With DFT-r2SCAN, we obtain for interstitial O at the (10 -6 -4 1)/(8 -6 -2 -9) asymmetric grain boundary (70°) of hcp Ru (site no. 115 of 137 in order of increasing energy from a machine-learning potential, 0.99 solutes per nm²) (remark: not checked against measurements) a ΔE_seg (reference: solute at its most stable site in bulk Ru, negative = favourable) of -0.20 eV. With PBE0-D3(BJ)//ωB97X-D3(BJ), we obtain for the reactant complex of the gas-phase reaction Hf(N(CH3)2)3Cp + C6H5OH → Hf(OC6H5)(N(CH3)2)2Cp + HN(CH3)2 (singlet; second reactant: a molecular model of a phenolic hydroxyl; surface modeled: an oxidised carbon mask, or a resist) (remark: not checked against measurements) a H(298 K) − ΣH(free reactants, 298 K) of -41.6 kJ mol⁻¹. With TASK, we obtain for C replacing O near the amorphous SiO2/amorphous InGaZnO4 interface (structural model 2) (within non-crystalline InGaZnO4, 6.6 Å from interface no. 1) (remark: one site in one model; a metastable level in HSE06; the same calculation in HSE06 missed its lab check) an E(-1/-2) − E_V, with E_V of amorphous InGaZnO4 of 1.43 eV. Calculations on perovskite-phase BaTiO3 with 2 aluminum substituted for titanium and 1 oxygen vacancy for every 8 formula units (stress-free P4mm structure, most stable ordering found, pseudocubic frame with a ≤ b ≤ c) with DFT (LDA) (remark: the same calculation in PBEsol on the r2SCAN+rVV10 structure missed its lab check) yield an optical dielectric constant along the a axis of 5.82, an ion-clamped dielectric constant along b of 5.82 and an optical dielectric constant along the c axis of 5.49. Calculations on a C atom (in C8H24N4Ta; bonded to 3 H and N, and to Ti of the surface) of reacted Ta(NMe2)5 (split into C8H24N4Ta (on Si and Ti) and C2H6N (on Ti)) on bare TiSi2 (001) substrate (C54 phase) (surface coverage 0.64 nm⁻²) with PBEsol ΔSCF on r2SCAN+rVV10 geometries (remark: not checked against measurements; the thin slab distorts; the surface is metastable, as it has a lower form; other products may be lower) yield a C 1s binding energy shift relative to C bonded to 3 H and N in gas-phase Ta(NMe2)5, with the work function of the adsorbate-free surface added of -0.84 eV. Calculations on MoO2Cl2 adsorbed on a full inhibitor layer of acetic acid (bound by AcOH + OH* → C2H3O2* + H2O; 5.4 per nm²), less one molecule per cell, on amorphous Al2O3 with 7.2×10¹⁴ OH/cm² (1.11 nm² surface unit cell, gas-phase pressure of 10 Pa) with transition-state theory on HSE06-D3(BJ)//r2SCAN+rVV10 (remark: not checked against measurements; one patch of a glass that a learned potential made; the reference layer relaxed to a lower form; the slab has a lower form; with estimated vibrations) yield a log10 of the equilibrium fractional coverage by the intact molecule at 400 °C, ignoring reactions of -4.5. With optB88-vdW//rev-vdW-DF2, we obtain for RhO_ads → Rh_ads + O_ads on the (211) surface of rhodium (remark: the same calculation in rev-vdW-DF2 missed its lab check) a forward activation barrier from the adsorbed reactant of 0.62 eV. Calculations on a Rh self-interstitial in Rh2Si (space group Pnma, No. 62) with r2SCAN + transition-state theory with r2SCAN vibrations (remark: this method missed its lab check on diffusion in compounds) yield a log10(D_defect,a / cm² s⁻¹) at 300 °C of -6.8. Calculations on a Na dopant on a W site in 2H-WSe2 (space group P6_3/mmc, No. 194) with G0W0 from r2SCAN + r2SCAN+rVV10 relaxation energies (remark: not converged with the cell's size; not checked against measurements) yield a (-/0) charge transition level above the VBM of 0.52 eV and a (2-/-) charge transition level above the VBM of 0.93 eV. With RPBE//rev-vdW-DF2, we obtain for the reaction SiHN(CH3)2* → SiN(CH3)2* + H* on Si-terminated ZrSi2(021) (axes c < a < b) a forward activation barrier from the adsorbed reactant of 0.24 eV. Calculations on the dissociation of gaseous RhH(PF3)3⁻ into RhH(PF3)2⁻ and PF3 with ωB97M-V//ωB97X-D3(BJ) (remark: not checked against measurements) yield a 0 K dissociation energy of 1.90 eV. Calculations on one Ta atom on free-standing pristine monolayer InSe (where it lands, in a periodic sheet of 64 atoms) with HSE06+rVV10 on r2SCAN+rVV10 geometries yield a HOMO energy referenced to vacuum at the atom-bearing face of -5.63 eV and a LUMO energy relative to the vacuum level on the atom's side of -4.50 eV. With r2SCAN+rVV10 on rescaled rev-vdW-DF2 geometries, we obtain for Ir_Sc in Al3Sc(111) (Al/Sc-terminated, site depth 4.9 Å) (remark: the same calculation in rev-vdW-DF2 missed its lab check on pure metals) a formation energy of substitutional Ir on the Sc site (referenced to the elemental solids) of 1.48 eV. Calculations on antipolar orthorhombic ZrO2 (space group Pbca) with substitutional germanium at 6.25% of cation sites and charge-uncompensated vacancies at 3.12% of O sites (cell and ions relaxed to zero stress, single Zr30Ge2O62 SQS cell) with DFT-r2SCAN (remark: not checked against measurements) yield an energy difference from the polar Pca2_1 phase, E − E(Pca2_1) of -0.6 meV per formula unit. With ωB97M-V//ωB97X-D3(BJ), we obtain for the gas-phase dissociative electron attachment e⁻ + BMe2(AsH3) → BMe2⁻ + AsH3 (remark: not checked against measurements; the neutral has a lower form) a 0 K thermochemical threshold energy of 0.37 eV. Calculations on gaseous TeHCl (name: chlorohydridotellurium) with ωB97M-V//ωB97X-D3(BJ) yield a Te 5p contribution to the hole orbital after ionisation without geometry relaxation of 86 %, a Cl 3p contribution to the hole orbital after ionisation without geometry relaxation of 14 % and an RMS radius of the orbital vacated by vertical ionization of 1.7 Å. With r2SCAN-D4//ωB97X-D3(BJ), we obtain for the gas-phase dissociative electron attachment e⁻ + InCl2(dmp) → InCl2 + dmp⁻ (dmp: 3-dimethylaminopropyl) (remark: not checked against measurements) a 0 K thermochemical threshold energy of 3.37 eV. With LAK on r2SCAN geometries, we obtain for an O atom (bonded to 2 In and 2 Ga; 3.18 Å from the defect) at an O vacancy holding one H (charge +1; as H on metal; the missing O was bonded to 1 In and 3 Ga; nearest metals Ga at 2.1 Å, Ga at 2.1 Å, In at 2.2 Å, Ga at 2.4 Å and Ga at 3.2 Å) in amorphous InGaO_x (In/Ga = 1/2) (remark: such values missed their lab check; a learned potential made the glass) a ¹⁷O quadrupole coupling constant (C_Q) of 2.62 MHz. Calculations on dissociative electron capture by gaseous SO2Br2 to give SOBr2 + O⁻ with CCSD(T)//ωB97X-D3(BJ) (remark: not checked against measurements) yield a 0 K thermochemical threshold energy of 2.53 eV. With LAK ΔSCF on r2SCAN geometries, we obtain for an In atom (with a share of the trapped electrons; neighbours O at 2.17 and 2.22 Å; nearest metal Zn at 3.21 Å; 3.54 Å from the defect) at interstitial H (charge -1; as a hydroxyl; nearest metals Ga at 2.4 Å, Ga at 2.5 Å, Zn at 2.5 Å, Zn at 3.2 Å and In at 3.4 Å) in low-density amorphous structure of InGaZnO4 at 4.75 grams per cubic centimetre (remark: not checked against measurements; a learned potential made the glass; metals trap two of the electrons, and in HSE06 such forms are almost never as stable as charge +1; includes a lasting rearrangement of the glass; without the cell's charged background, about 0.2 eV higher per unit of positive charge) an In 3d core-level binding energy shift relative to the In average in the defect-free film of -0.50 eV. Calculations on the reaction HfCp(NMe2)3 → C11H22HfN3* + H* (by C-H scission; HfCp(NMe2)3 = (cyclopentadienyl)tris(dimethylamido)hafnium) at a full inhibitor layer of thiophene (bound by thiophene → C4H4S*; 2.7 per nm²), less one molecule per cell, on pristine W(110) (1.48 nm² surface unit cell, gas-phase pressure of 10 Pa) with transition-state theory on optB88-vdW//r2SCAN+rVV10 (remark: not checked against measurements; assumes that the H is carried off; from a constrained structure, not a true saddle; its electronic state is in doubt; the true top may be higher; with estimated vibrations) yield a log10 of the site-normalized net reaction rate in s⁻¹ at 150 °C, with competing channels neglected of 4.1, a log10 of the site-normalized net reaction rate in s⁻¹ at 250 °C, with competing channels neglected of 3.4 and a log10 of the site-normalized net reaction rate in s⁻¹ at 350 °C, with competing channels neglected of 1.8. With ωB97M-V//ωB97X-D3(BJ), we obtain for dissociative ionization of gaseous Sn(O2CH) by electron impact yielding Sn⁺ + O2CH + 2 e⁻ (remark: not checked against measurements) a 0 K thermochemical threshold energy of 11.19 eV. With r2SCAN+rVV10, we obtain for Al0.67Sc0.33N (wurtzite), In content 8.33% of cation sites (cell and ions relaxed to zero stress, single Al28Sc16In4N48 SQS cell) (remark: this method missed its lab check) a basal-plane high-frequency permittivity ε_∞,11, 3 ∥ c of 5.14 and an ε_∞ parallel to c of 5.40. With scalar-relativistic MP2, we obtain for the Ga + W system (two neutral atoms in free space) (lowest electronic state found, head-on collision, vs. center-of-mass energy) (remark: not checked against measurements; lacks spin-orbit coupling, which matters here; less sure, as one determinant describes the pair poorly) a minimum interatomic separation R_min in a collision at 10 eV of 1.623 Å.